Computed values

We ran r2SCAN+U on VEuSi₂O₇ (space group No. 5) and found that its DOS at E_F is 0.25 per eV per atom.

We ran r²SCAN on Zn₄Pt₃ (space group No. 166) and found that its unscreened Drude plasma frequency ħω_p is 6.35 eV, its lowest unscreened intraband plasma energy over electric-field directions is 5.81 eV, its lowest plasmon excitation energy is 13.41 eV, its plasmonic figure of merit −ε′/ε″ at 633 nm is 0.55, its percentage of solar radiation absorbed by an opaque slab is 30 % and its T_vis of a 10 nm film is 30 %.

When Zr₄GeSb (space group No. 124) is calculated with r²SCAN, the Zr 4d orbital occupancy per atom is 3.1, the band center ε_4d − E_F of occupied Zr states is -1.66 eV, the Ge 4s orbital occupancy per atom is 1.3, the band center ε_4s − E_F of occupied Ge states is -9.12 eV, the Ge 4p orbital occupancy per atom is 3.0 and the band center ε_4p − E_F of occupied Ge states is -3.09 eV.

We ran r2SCAN+rVV10 on Nb₂S₂IBr (space group No. 44) and found that its size of the Br NMR quadrupolar coupling C_Q is 95.6 MHz and its position of the highest-frequency peak in the bromine NQR spectrum is 47.8 MHz.

When Zr₃I₂Br₄ (space group No. 156) is calculated with HSE, the calculated bandgap energy is 0.8 eV.

When RuTl₆O₆ (space group No. 148) is calculated with r²SCAN, the bulk resistivity times mean free path along the axis where the product is largest is 77.8 ×10⁻¹⁶ Ω m² and the spin polarisation of the current is 100 %.

When MgSrBaS₃ (space group No. 62) is calculated with r2SCAN+rVV10, the ⟨q_Bader⟩(Ba) is 1.47 e, the ⟨q_Bader⟩(Sr) is 1.54 e, the ⟨q_Bader⟩(Mg) is 1.66 e and the ⟨q_Bader⟩(S) is -1.56 e.

We ran r²SCAN on Rh₆CaSb₄ (space group No. 187) and found that its N(E_F) with SOC is 0.50 per eV per atom.